First-principles data

At the transition-state theory on ωB97M-V//r2SCAN+rVV10 level, the reaction O-H* + HfCl4 → O-HfCl3* + HCl at a full inhibitor layer of benzoic acid (bound by PhCOOH + OH* → C7H5O2* + H2O; 5.0 per nm²) on a-HfO2 with a surface OH coverage of 6.7 per nm² (supercell area 1.19 nm², p_gas = 10 Pa) (remark: not checked against measurements; from a constrained structure, not a true saddle; one patch of a glass that a learned potential made; with estimated vibrations) shows a log10 of the rate constant from the adsorbed state in s⁻¹ at 250 °C of -23.3. At the transition-state theory on optB88-vdW//r2SCAN+rVV10 level, MoO2Cl2 adsorbed on a full inhibitor layer of pinacolborane (bound by HBpin → BC6H12O2* + ½ H2; 2.6 per nm²), less one molecule per cell, on clean Mo(110) (1.54 nm² supercell) (remark: not checked against measurements; with estimated vibrations) shows an activation energy for molecular desorption from the Arrhenius equation at 400 °C of 5.18 eV, a 250 °C rate constant for desorption as the intact molecule, as log10(k/s⁻¹) of -31.8, a 400 °C rate constant for desorption as the intact molecule, as log10(k/s⁻¹) of -20.6 and a 550 °C rate constant for desorption as the intact molecule, as log10(k/s⁻¹) of -13.6. According to optB88-vdW//r2SCAN+rVV10, (1-ethyl-1,4-cyclohexadiene)(ethylbenzene)ruthenium adsorbed on TiN(111), with a full layer of O in the places of the next N, and H on one O in three (0.93 nm² cell) (remark: not checked against measurements; crowded by its periodic images) has a molecular adsorption energy (negative if bound) of -1.60 eV. According to transition-state theory on optB88-vdW//r2SCAN+rVV10, the reaction HfCp(NMe2)3 → C11H22HfN3* + H* (by C-H scission; HfCp(NMe2)3 = (cyclopentadienyl)tris(dimethylamido)hafnium) at a full inhibitor layer of butanethiol (bound by BuSH → C4H9S* + ½ H2; 6.1 per nm²), less one molecule per cell, on clean W(110) (supercell area 1.48 nm², p_gas = 10 Pa) (remark: not checked against measurements; from a constrained structure, not a true saddle; the reference layer relaxed to a lower form; with estimated vibrations) has an Arrhenius parameter E_a for the rate constant from the adsorbed state at 250 °C of 5.14 eV, a log10 of the rate constant from the adsorbed state in s⁻¹ at 250 °C of -41.3 and a lg of the reactive collision probability at the surface at 250 °C of -53.4.